Calculated properties

Crystal & System & Method & Remark & Result \\
\hline
an O vacancy near the interface of amorphous HfO2 on amorphous InGaZn4O7 & 0.6 Å into the amorphous InGaZn4O7 from interface 1, total charge 0, reaction: the O vacancy + H2 → 2 H on its cations & HSE & one path at one site in one model; the H2 is bound to the site; the reactants have a lower arrangement; not checked against measurements & energy of the initial state with respect to the neutral site plus free H₂ 1.29 eV \\
oxygen vacancy near the a-SiO₂/a-InGaZnO₄ interface (model 2) & 5.3 Å into the amorphous SiO2 from interface 2, total charge 0, reaction: Si-Si + H2 → Si-H + H-Si & r2SCAN+rVV10 & one path at one site in one model; may include a change elsewhere in the stack; not checked against measurements & energy of the initial state with respect to the neutral site plus free H₂ -0.12 eV; apparent reaction barrier measured from the isolated neutral site and gaseous H₂ 1.42 eV; E_FS relative to neutral site + H₂(g) -2.09 eV \\
a-Al₂O₃/a-InGaZn₄O₇ interface with a nearby oxygen vacancy & 6.4 Å into the amorphous InGaZn4O7 from interface 1, total charge 0, reaction: the O vacancy + H2 → 2 H on its cations & r2SCAN+rVV10 & one path at one site in one model; not checked against measurements & energy of the initial state with respect to the neutral site plus free H₂ 0.21 eV; apparent reaction barrier measured from the isolated neutral site and gaseous H₂ 1.14 eV; E_FS relative to neutral site + H₂(g) -0.06 eV \\
near-interface regular Al–O bond, a-Al₂O₃ on a-InGa₃Zn₂O₈ & 0.1 Å into the amorphous InGa3Zn2O8 from interface 1, total charge 0, reaction: among the atoms of Al-O + H2, a step that breaks In-O and H-H and forms In-H, Zn-O and O-H & r2SCAN+rVV10 & one path at one site in one model; not checked against measurements & energy of the initial state with respect to the neutral site plus free H₂ 1.15 eV; E_FS relative to neutral site + H₂(g) 2.07 eV \\
regular C-C bond near the SiO₂/4H-SiC interface (polar faces, model 4) & 1.1 Å into the 4H-SiC from interface 1, the Si face, (0001), of 4H-SiC against SiO2, total charge 0, reaction: C-C + H2 → C-H + H-C & HSE & one path at one site in one model; not checked against measurements & energy of the initial state with respect to the neutral site plus free H₂ 0.23 eV; apparent reaction barrier measured from the isolated neutral site and gaseous H₂ 3.86 eV; E_FS relative to neutral site + H₂(g) 0.28 eV \\
regular Hf-O bond near the interface of monoclinic HfO2(001) on amorphous SiO2 & 0.3 Å into the monoclinic HfO2 from interface 1, total charge 0, reaction: Hf-O + H2 → Hf-H + H-O & r2SCAN+rVV10 & one path at one site in one model; not checked against measurements & energy of the initial state with respect to the neutral site plus free H₂ -0.10 eV; apparent reaction barrier measured from the isolated neutral site and gaseous H₂ 1.60 eV; E_FS relative to neutral site + H₂(g) 1.07 eV \\